Computed values

Compound & Symmetry & System & Theory & Result \\
\hline
WTiTe$_{4}$ & - & two-dimensional crystal & PBEsol & electronic density of states near the Fermi level (within about 0.2 eV) 0.682 states/eV per atom \\
SbBP2 & R3m & - & PBE & electronic density of states near the Fermi level (within about 0.2 eV) 0.300 states/eV per atom; Fermi velocity averaged over the Fermi surface 5.452 10⁵ m/s \\
γ-TiCu & P4/nmm & - & PBE & electronic density of states near the Fermi level (within about 0.2 eV) 0.594 states/eV per atom; Fermi velocity averaged over the Fermi surface 3.779 10⁵ m/s \\
cubic TiMoCo$_{4}$ & F$\bar{4}$3m, cubic & - & PBEsol & electronic density of states near the Fermi level (within about 0.2 eV) 1.749 states/eV per atom \\